Simulation summary

formula; system; method; remark; result
oxygen interstitial in a-InGaZnO4; at a site where it rests at charge 0 as a peroxide ion, with O bonded to In at 2.24 Å, In at 2.25 Å, In at 2.30 Å, and O bonded to Ga at 2.09 Å, Ga at 2.32 Å, Fermi level at the conduction band minimum, against ½O2; HSE06 hybrid DFT; "a learned potential made the glass; not checked against measurements, and a related check on crystals missed; a single hole may be bound too weakly; one site in one model"; formation energy of the defect in the -1 charge state 0.20 eV
Si adatom on the C49-type TiSi2(021) surface terminated by Si atoms; most stable rearrangement of the surface atoms found with 1×1 periodicity; DFT (PBEsol); "not checked against measurements; uses lower magnetic states in which it wasn't relaxed"; 300 °C effective formation energy referred to the bulk crystal at stoichiometry 0.33 eV
vacant N site near the junction of Si3N4 with the (111) surface of Si; at a depth of 5.1 Å in amorphous Si3N4 from interface 2, 3-fold coordinated by Si; HSE06 hybrid DFT; "one site in one model; this method missed its lab check"; isotropic hyperfine coupling constant A_iso of the 29Si nucleus with the most spin density, charge state 0 -683.7 MHz
the gas-phase reaction TaI5 → TaI4 + I; -; ωB97M-V//PBE0-D3(BJ); unsure, as CCSD(T) disagrees; "bond strength as the dissociation enthalpy at T = 298 K 150.9 kJ mol⁻¹; Δ_rG (298 K, 1 bar) 108 kJ mol⁻¹; Δ_rG (500 K, 1 bar) 78 kJ mol⁻¹; Δ_rG (700 K, 1 bar) 49 kJ mol⁻¹"